Calculated properties

Al5As3Bi2 [#160] by r2SCAN meta-GGA (remark: doubtful: the gap is so narrow that the bands may be inverted) → directional harmonic mean hole mass ⟨1/m_h*⟩⁻¹ 0.135 mₑ
Al2HgSeTe3 [#1] by vdW-DF-cx → directional harmonic mean hole mass ⟨1/m_h*⟩⁻¹ 0.282 mₑ
Si3GeS8 [#1] by r²SCAN+D3(BJ) → directional harmonic mean hole mass ⟨1/m_h*⟩⁻¹ 1.479 mₑ, maximum zone-centre vibrational frequency of the computational cell 595.6 1/cm, mixing energy relative to SiS2 and GeS2 in the P21/c structure 0.820 meV atom⁻¹
Al3Cu3SiSe8 [#81] by GGA-PBEsol → directional harmonic mean hole mass ⟨1/m_h*⟩⁻¹ 0.524 mₑ, G_H 28.10 GPa, aggregate Young's modulus Y (VRH) 72.77 GPa, elastic constant C11 83.52 GPa, elastic constant C12 41.10 GPa
AlInCuLiTe2S2 [#1] by GGA-PBEsol → directional harmonic mean hole mass ⟨1/m_h*⟩⁻¹ 0.370 mₑ, G_H 19.97 GPa, aggregate Young's modulus Y (VRH) 52.55 GPa, maximum zone-centre vibrational frequency of the computational cell 412.1 1/cm, mixing energy relative to LiCuInAlTe4 and LiCuInAlS4 in the I-4 structure 21.81 meV atom⁻¹, Poisson's ratio from the Hill-averaged bulk and shear moduli 0.316
LaMgNO [#123] by r²SCAN+rVV10 (remark: doubtful) → directional harmonic mean hole mass ⟨1/m_h*⟩⁻¹ 0.654 mₑ
magnesium mercury lead sulfide (MgHg2Pb2S5) [#44] by LDA+U → directional harmonic mean hole mass ⟨1/m_h*⟩⁻¹ 0.823 mₑ
Cu2MgSiTe4 [I-42m] by PBEsol+SOC → directional harmonic mean hole mass ⟨1/m_h*⟩⁻¹ 0.138 mₑ
barium strontium magnesium oxide (BaSr2Mg2O5) [#12] by GGA-PBEsol (remark: doubtful) → directional harmonic mean hole mass ⟨1/m_h*⟩⁻¹ 0.916 mₑ
Ta2NbSe6H3 [Cm] by rVV10 → directional harmonic mean hole mass ⟨1/m_h*⟩⁻¹ 1.476 mₑ, G_H 30.70 GPa, aggregate Young's modulus Y (VRH) 77.17 GPa, maximum zone-centre vibrational frequency of the computational cell 1225 1/cm, mixing energy relative to TaSe2H and NbSe2H in the R3m structure -0.698 meV atom⁻¹, Poisson's ratio from the Hill-averaged bulk and shear moduli 0.257
strontium aluminum oxide (SrAl2O4) [#11] by vdW-DF (remark: doubtful) → directional harmonic mean hole mass ⟨1/m_h*⟩⁻¹ 1.097 mₑ
GaInCu2MgS5 [#8] by r²SCAN+D3(BJ) → directional harmonic mean hole mass ⟨1/m_h*⟩⁻¹ 0.544 mₑ
Bi3Ca6IBr2 [#12] by GGA-PBEsol → directional harmonic mean hole mass ⟨1/m_h*⟩⁻¹ 0.309 mₑ, G_H 13.61 GPa, aggregate Young's modulus Y (VRH) 34.81 GPa, Poisson's ratio from the Hill-averaged bulk and shear moduli 0.279, aggregate compressional wave velocity V_P 3.009 km s⁻¹
TlLi2SbO4 [#121] by r²SCAN+D4 → directional harmonic mean hole mass ⟨1/m_h*⟩⁻¹ 1.213 mₑ
Cd2HgSSe2 [#156] by r2SCAN meta-GGA → directional harmonic mean hole mass ⟨1/m_h*⟩⁻¹ 0.119 mₑ
SnBaTeO6 [#188] by vdW-DF2 → directional harmonic mean hole mass ⟨1/m_h*⟩⁻¹ 2.225 mₑ, G_H 34.06 GPa, aggregate Young's modulus Y (VRH) 89.21 GPa, elastic constant C11 163.3 GPa, elastic constant C12 85.95 GPa
MgPb2SnSe4 [C2/m] by DFT-LDA (remark: doubtful: the gap is so narrow that the bands may be inverted) → directional harmonic mean hole mass ⟨1/m_h*⟩⁻¹ 0.151 mₑ
cesium rubidium gold phosphide (Cs3RbAu2P2) [#6] by GGA-PBEsol → directional harmonic mean hole mass ⟨1/m_h*⟩⁻¹ 0.906 mₑ, G_H 6.94 GPa, aggregate Young's modulus Y (VRH) 18.63 GPa, Poisson's ratio from the Hill-averaged bulk and shear moduli 0.342, aggregate compressional wave velocity V_P 2.197 km s⁻¹
InGa3Te3S [P3m1] by r²SCAN+D3(BJ) → directional harmonic mean hole mass ⟨1/m_h*⟩⁻¹ 0.261 mₑ
HgCd2STe2 [#119] by MGGAC → directional harmonic mean hole mass ⟨1/m_h*⟩⁻¹ 0.265 mₑ
Au2SrBaSi4P6 [#6] by r²SCAN+D3(BJ) → directional harmonic mean hole mass ⟨1/m_h*⟩⁻¹ 0.408 mₑ
scandium gallium aluminum nitride (ScGaAl2N4) [#6] by mBJ → directional harmonic mean hole mass ⟨1/m_h*⟩⁻¹ 2.872 mₑ
BaHOI [#186] by optB88-vdW → directional harmonic mean hole mass ⟨1/m_h*⟩⁻¹ 1.110 mₑ
Sr5Se3STe [#8] by GGA-PBEsol → directional harmonic mean hole mass ⟨1/m_h*⟩⁻¹ 0.414 mₑ, maximum zone-centre vibrational frequency of the computational cell 203.7 1/cm, mixing energy relative to Sr5Se4Te and Sr5S4Te in the I4/m structure 2.975 meV atom⁻¹
Mg4Rb2KCsAs4 [#107] by vdW-DF2 → directional harmonic mean hole mass ⟨1/m_h*⟩⁻¹ 0.672 mₑ
BeCuGaS3 [Cm] by GGA-PBEsol (remark: doubtful) → directional harmonic mean hole mass ⟨1/m_h*⟩⁻¹ 1.042 mₑ
ScGeSe3 [R-3] by rVV10 (remark: doubtful: two programs disagree under rVV10) → directional harmonic mean hole mass ⟨1/m_h*⟩⁻¹ 0.851 mₑ
SnCdCu2TeS3 [#8] by r²SCAN+D3(BJ) (remark: doubtful: the gap is so narrow that the bands may be inverted) → directional harmonic mean hole mass ⟨1/m_h*⟩⁻¹ 0.205 mₑ
LiAg2AsTe4 [#82] by HISS+SOC → directional harmonic mean hole mass ⟨1/m_h*⟩⁻¹ 0.223 mₑ
Ga2In3P2As3 [#5] by r2SCAN meta-GGA → directional harmonic mean hole mass ⟨1/m_h*⟩⁻¹ 0.124 mₑ
strontium magnesium selenide (SrMgSe2) [#166] by GGA-PBEsol → directional harmonic mean hole mass ⟨1/m_h*⟩⁻¹ 0.353 mₑ, G_H 30.36 GPa, aggregate Young's modulus Y (VRH) 76.67 GPa, elastic constant C11 89.92 GPa, elastic constant C12 35.12 GPa
AgBC4P2N2 [Cmm2] by r²SCAN+D3(BJ) → directional harmonic mean hole mass ⟨1/m_h*⟩⁻¹ 1.746 mₑ, maximum zone-centre vibrational frequency of the computational cell 2324 1/cm